First-principles data

crystal; symmetry; functional; remark; Pugh's ratio B/G; longitudinal elastic wave velocity (v_l) [km s⁻¹]; S-wave velocity V_S [km s⁻¹]; mean acoustic wave velocity [km s⁻¹]; Θ_D [K]; minimum lattice thermal conductivity [W m-1 K-1]
Ba2Cu6P3; P-62m, No. 189; DFT-r2SCAN; metallic, and in good metals electrons carry most of the heat; 2.08; 3.79; 2.05; 2.29; 251; 0.60
ScCu5Al2; P4/mmm; DFT-r2SCAN; metallic, and in good metals electrons carry most of the heat; 2.23; 5.63; 2.98; 3.33; 417; 1.1
Ti3MoZn2; Cmmm, No. 65; DFT-r2SCAN; metallic, and in good metals electrons carry most of the heat; 2.54; 5.58; 2.84; 3.18; 379; 1.0
Y4MgAgAl2; R-3m, No. 166; DFT-r2SCAN; metallic, and in good metals electrons carry most of the heat; 1.67; 4.98; 2.88; 3.19; 327; 0.71
Cu2FeGeS4; Pmn21; DFT-r2SCAN; -; 2.42; 5.40; 2.79; 3.12; 351; 0.87
MoFe2Ni; P4/mmm; DFT-r2SCAN; metallic, and in good metals electrons carry most of the heat; 2.39; 5.80; 3.01; 3.37; 438; 1.3
Mg4TaRh5; P4/mmm, No. 123; DFT-r2SCAN; metallic, and in good metals electrons carry most of the heat; 2.01; 5.16; 2.82; 3.15; 379; 0.98
C10H10CuN6O6; P-1, No. 2; r²SCAN+rVV10; -; 2.10; 4.23; 2.28; 2.55; 347; 1.0
Mg2Pd2Ga; Immm, No. 71; DFT-r2SCAN; metallic, and in good metals electrons carry most of the heat; 2.96; 4.60; 2.22; 2.49; 287; 0.75
laffittite (AgHgAsS3); -; DFT-r2SCAN; -; 2.34; 3.13; 1.63; 1.83; 192; 0.44
BaPdWO6; P312, No. 149; DFT-r2SCAN; -; 2.65; 4.78; 2.40; 2.69; 323; 0.87
PtAlGe; F-43m, No. 216; DFT-r2SCAN; metallic, and in good metals electrons carry most of the heat; 4.48; 4.38; 1.82; 2.06; 236; 0.67